Calculations on cyclo[C(CH$_{2}$CH$_{3}$)CH$_{2}$CH$_{2}$CH$_{2}$CH$_{2}$CH]_ads → cyclo[C(CH$_{2}$CH$_{3}$)CH$_{2}$CH$_{2}$CH$_{2}$CHCH]_ads + H_ads at the ruthenium (10$\bar{1}$1) surface with rev-vdW-DF2 yield a C-H distance in the transition state (breaking bond) of 1.41 Å, a magnitude of the transition state's imaginary frequency (rigid slab) of 722 cm-1, a net Bader charge on the adsorbate in the transition state of -0.25 e and a zero-point correction to the forward barrier of -0.12 eV.
Calculations on a $\mathrm{Cd_{Al}}$ center in wurtzite AlN in P6$_{3}$mc, hexagonal (1×10²⁰ cm⁻³ of defects in the -1 charge state, neglecting phonon-carrier scattering) with PBEsol (partly with r2SCAN force constants) + T-matrix and Boltzmann transport (remark: the same calculation in r2SCAN missed its lab check on dopants that give free carriers; from a small supercell, whose images affect the defect strongly) yield a mean phonon-defect scattering rate from the mass change alone (2 THz) of 1.9 ns⁻¹, a mean phonon-defect scattering rate from the mass change alone (3 THz) of 18 ns⁻¹, a mean phonon-defect scattering rate from the mass change alone (4 THz) of 160 ns⁻¹, a mean phonon-defect scattering rate from the mass change alone (6 THz) of 110 ns⁻¹, a mean phonon-defect scattering rate from the mass change alone (8 THz) of 65 ns⁻¹ and a mean phonon-defect scattering rate from the mass change alone (12 THz) of 64 ns⁻¹.